DFT results

Task: estimate the r2SCAN result for the (111) TiGa3 surface in Pm-3m, #221 (9.1 Å thick).
Answer: surface energy 0.5 J/m²

Q: What does PET-OMAD-S (machine-learned potential) give for the (100) YSc2InN4 surface in I-4m2, #119 (9.2 Å thick)?
A: The surface energy is 1.0 J/m².

Q: What does WC give for the (11-20) GaAl2P3 surface in P3m1, #156 (3.9 Å thick) (remark: doubtful: it includes the strain energy of another functional's geometry)?
A: The surface energy is 0.8 J/m².

Q: What does RPBE give for the (100) CdHgS2 surface in Pmn21, #31 (8.3 Å thick) (remark: doubtful: it includes the strain energy of another functional's geometry)?
A: The surface energy is 0.1 J/m².

Q: What does PBEsol give for the (100) ZrTiSi2 surface in P21/m, #11 (10.3 Å thick)?
A: The surface energy is 2.0 J/m².

Q: What does PBE give for the (001) MnP surface in Pnma, #62 (5.8 Å thick) (remark: doubtful: it includes the strain energy of another functional's geometry)?
A: The surface energy is 2.2 J/m².

Task: estimate the PBE result for the (010) surface of W4Mo in Fmmm (4.5 Å film).
Answer: surface energy 3.0 J/m²

Task: estimate the PBEsol result for the (11-20) surface of Zn2STe in R3m (8.1 Å film).
Answer: surface energy 0.3 J/m²